## CSi9 (R3m)
PET-MAD-S 1.6 (machine-learned potential) results
remark: without LO-TO splitting
top zone-centre optical mode: 757 1/cm

## WPtS3Te (P3m1)
r²SCAN+rVV10 results
remark: without LO-TO splitting
top zone-centre optical mode: 349 1/cm